Computed values

We ran DD-PBE0 on HSE06 geometries on the vacancy–H complex (Va_Al–H_i) in theta-Al2O3 (charge -1, spin 1/2, on the Al site with 4 O at a mean 1.77 Å, about Cs symmetry, nucleus: Al with 6 O at 1.87 to 1.97 Å, part of the defect, 3.56 Å from the atom with the most spin) and found that its ²⁷Al C_Q is 6.30 MHz and its spin-up minus spin-down electron count in the atom's Voronoi cell is 0.000 electrons. We ran DD-PBE0 on HSE06 geometries on the Ge–O complex (Ge_Al–O_N) in w-AlN (charge +1, spin 1/2, about Cs symmetry, nucleus: Al with 1 O at 1.84 Å and 3 N at 1.86 to 1.89 Å, 3.3 Å from the atom with the most spin) (remark: this charge is never the stable one) and found that its ²⁷Al C_Q is 10.4 MHz and its spin-up minus spin-down electron count in the atom's Voronoi cell is 0.001 electrons.